{"compound": "a-InGaZnO4", "system": "O atom (of a hydroxyl; neighbours In at 2.12 Å (which has 6 O), In at 2.13 Å (6 O); H at 0.963 Å; 0.96 Å from the defect) at interstitial H (charge +1; as a hydroxyl; nearest metals In at 2.6 Å, In at 2.7 Å, Ga at 3.0 Å, Ga at 3.0 Å and Zn at 3.4 Å)", "method": "HSE06 on r2SCAN geometries", "remark": "such values missed their lab check; a learned potential made the glass; the sign means little, as η is near 1", "C_Q (e²qQ/h) of ¹⁷O [MHz]": -7.43, "asymmetry parameter of the nuclear quadrupole interaction": 0.93}